{"formula": "missing N atom near the interface of an Al2O3 film on Al0.25Ga0.75N(0001)", "case": "depth 3.5 Å in Al0.25Ga0.75N, interface 2 = N-polar (000-1) Al0.25Ga0.75N meeting Al2O3, 4 Ga nearest neighbours", "xc": "r²SCAN", "remark": "one site in one model; a metastable level in HSE06; the same calculation in HSE06 missed its lab check", "E(+2/+1) − E_V, with E_V of Al0.25Ga0.75N [eV]": 0.34, "E(+1/0) − E_V, with E_V of Al0.25Ga0.75N [eV]": 2.68, "E(0/-1) − E_V, with E_V of Al0.25Ga0.75N [eV]": 2.74}